First-principles data

According to r²SCAN, SrTiPd6 [P4/mmm, No. 123] has an interband ε2 (0.5 eV) of 41, an interband ε2 (0.75 eV) of 17, an interband ε2 (1 eV) of 13, an interband ε2 (1.25 eV) of 25, an interband ε2 (1.5 eV) of 37 and an interband ε2 (2 eV) of 28.
According to r²SCAN, Na2CeF6 [P321, No. 150] has a mean Bader basin volume (Na) of 8.2 Å³, a mean Bader basin volume (Ce) of 14.1 Å³ and a mean Bader basin volume (F) of 13.6 Å³.
At the r2SCAN+rVV10 level, uranium diantimonide [P4/nmm, No. 129] shows a resistivity times mean free path along worst axis of 99.0 ×10⁻¹⁶ Ω m².
According to r²SCAN, Sc5In2Si2 [Cmce, No. 64] has a states at the Fermi level of 0.84 per eV per atom.